Simulation summary

formula & symmetry & case & method & result \\
\hline
Cu2Al2TeSe3 & C2 & - & r2SCAN meta-GGA & cell volume per atom 22.9 Å^3/atom \\
intermetallic PaTc$_2$Al & Fm$\bar{3}$m & - & r2SCAN meta-GGA & ρ$_{calc}$ 11.08 g/cm^3; energy above the convex hull of competing phases 48 meV/atom; atomization energy per atom 6.00 eV per atom; total DOS at the Fermi energy 0.96 per eV per atom \\
Cu$_2$S$_2$Se$_2$SnZn & Fmm2 & - & r2SCAN+rVV10 & bulk modulus B 74 GPa \\
Sr$_2$Al$_3$Ge (strontium aluminum germanide) & Cm & - & r2SCAN meta-GGA & cell volume per atom 25.1 Å^3/atom \\
Hf2Se & P63/mmc & - & r2SCAN meta-GGA & modulus of elasticity in shear 73 GPa; Young's modulus 184 GPa \\
Sr$_8$Cu$_3$In$_4$N$_5$ (strontium copper indium nitride) & Immm & neutral nitrogen monovacancy (V$_{N}$) & r2SCAN meta-GGA & net magnetic moment of the vacancy supercell relative to the pristine supercell 0.00 μB \\
Mg$_3$ZnO$_4$ (magnesium zinc oxide) & Pm$\bar{3}$m & - & r2SCAN meta-GGA & cell volume per atom 9.4 Å^3/atom \\
Ta$_5$Al$_3$C (tantalum aluminum carbide) & P6$_3$/mcm & (11$\bar{2}$0) face & r2SCAN meta-GGA & vacuum work function 4.60 eV \\